First-principles data

Within GGA-PBEsol, Ca2Zn2OSe2F2 [I4/mmm] (remark: without LO-TO splitting) is found to have a top zone-centre optical mode of 494 cm^-1.

Within SevenNet-l3i5 (machine-learned potential), Ti2SiC [P4/mmm] (+0.5% uniaxial strain along [100]) (remark: without LO-TO splitting) is found to have a top zone-centre optical mode of 527 cm^-1.

Within PET-OMAD-S (machine-learned potential), strontium silver phosphide (SrAgP) [P6̄m2] (remark: without LO-TO splitting) is found to have a top zone-centre optical mode of 253 cm^-1.

Within r2SCAN meta-GGA, NaGaO2 [R-3m] (remark: without LO-TO splitting) is found to have a top zone-centre optical mode of 580 cm^-1.

Within SevenNet-l3i5 (machine-learned potential), calcium copper gold nitride (Ca₂CuAuN) [P4/mmm] (remark: without LO-TO splitting) is found to have a top zone-centre optical mode of 453 cm^-1.

Ca2Bi2O7 [C2/m] was studied in GGA-PBEsol (remark: without LO-TO splitting), where its top zone-centre optical mode equals 708 cm^-1.

Within GGA-PBEsol, BNbO₄ [F4̄3m] (+1% biaxial strain in the (001) plane) (remark: without LO-TO splitting) is found to have a top zone-centre optical mode of 1107 cm^-1.

Cl₃F [Cmc2₁] was studied in rVV10 (remark: without LO-TO splitting), where its top zone-centre optical mode equals 498 cm^-1.

cesium yttrium mercury bromide (CsYHgBr₆) [P312] was studied in r2SCAN meta-GGA (remark: without LO-TO splitting), where its top zone-centre optical mode equals 196 cm^-1.

intermetallic YTiIr₂Al [I4̄m2] was studied in GGA-PBEsol (remark: without LO-TO splitting), where its top zone-centre optical mode equals 360 cm^-1.

intermetallic ZrFe₂Ga [Fm3̄m] was studied in MACE-MPA-0 (machine-learned potential) (remark: without LO-TO splitting), where its top zone-centre optical mode equals 188 cm^-1.

TiMoS2Te2 [P-6m2] was studied in rVV10 (remark: without LO-TO splitting), where its top zone-centre optical mode equals 344 cm^-1.

RbTlIn2Cl4 [P2/m] was studied in r2SCAN meta-GGA (remark: without LO-TO splitting), where its top zone-centre optical mode equals 148 cm^-1.

Within GGA-PBEsol, Hf3ZrCN3 [Pm-3m] (remark: without LO-TO splitting) is found to have a top zone-centre optical mode of 573 cm^-1.

Cd₂Zn₃S₂Te₃ [R3m] (at 1 GPa) was studied in r2SCAN meta-GGA (remark: without LO-TO splitting), where its top zone-centre optical mode equals 319 cm^-1.

Within GGA-PBEsol, strontium lanthanum gold sulfide (SrLaAuS₃) [Cmcm] (on the lattice of SrYAuS3) (remark: without LO-TO splitting) is found to have a top zone-centre optical mode of 301 cm^-1.

Within r2SCAN meta-GGA, GaAl2BN4 [I-42m] (at 9 GPa) (remark: without LO-TO splitting) is found to have a top zone-centre optical mode of 845 cm^-1.

L11 PtCu (+3% biaxial strain in the (11-20) plane) was studied in PET-OMAD-S (machine-learned potential) (remark: without LO-TO splitting), where its top zone-centre optical mode equals 207 cm^-1.

Within PET-OMat-S (machine-learned potential), intermetallic MgHf₂Pt₂ [Immm] (remark: without LO-TO splitting) is found to have a top zone-centre optical mode of 377 cm^-1.

Within r2SCAN meta-GGA, cadmium mercury zinc selenide (CdHgZn₂Se₄) [P3m1] (+4.5% shear strain between [11-20] and [1-100]) (remark: without LO-TO splitting) is found to have a top zone-centre optical mode of 226 cm^-1.

Ti3Zn2Ga [P4/mmm] was studied in GGA-PBEsol (remark: without LO-TO splitting), where its top zone-centre optical mode equals 264 cm^-1.

Within GGA-PBEsol, Ba2AgN [R3m] (remark: without LO-TO splitting) is found to have a top zone-centre optical mode of 339 cm^-1.

intermetallic Au₂Al [P6₃/mmc] was studied in GGA-PBEsol (remark: without LO-TO splitting), where its top zone-centre optical mode equals 322 cm^-1.

L10 VPt was studied in r2SCAN meta-GGA (remark: without LO-TO splitting), where its top zone-centre optical mode equals 230 cm^-1.

intermetallic TaRuNiCu [Pmmm] was studied in GGA-PBEsol (remark: without LO-TO splitting), where its top zone-centre optical mode equals 262 cm^-1.

Cd₂SiO₄ [I4/mmm] was studied in r2SCAN meta-GGA (remark: without LO-TO splitting), where its top zone-centre optical mode equals 795 cm^-1.

intermetallic Ta₃V₂ [I4/mmm] was studied in PET-OMat-S (machine-learned potential) (remark: without LO-TO splitting), where its top zone-centre optical mode equals 210 cm^-1.

Within r2SCAN meta-GGA, La4Ga4SeS [C2/m] (remark: without LO-TO splitting) is found to have a top zone-centre optical mode of 240 cm^-1.

intermetallic SrCuNiZn₂ [Cmcm] was studied in MACE-MPA-0 (machine-learned potential) (remark: without LO-TO splitting), where its top zone-centre optical mode equals 183 cm^-1.

Within HSE06 hybrid DFT, Fe3Ni4Ge [P4/mmm] (at 8 GPa) (remark: doubtful: the cell isn't fully relaxed; without LO-TO splitting) is found to have a top zone-centre optical mode of 314 cm^-1.

Within GGA-PBEsol, Ag2Ga2S3Te [C2] (+1.5% biaxial strain in the (010) plane, other dimensions held) (remark: without LO-TO splitting) is found to have a top zone-centre optical mode of 320 cm^-1.

Within PET-OMAD-S (machine-learned potential), intermetallic ZrRhNiCu [Pmmm] (+4.5% uniaxial strain along [001], other dimensions held) (remark: without LO-TO splitting) is found to have a top zone-centre optical mode of 208 cm^-1.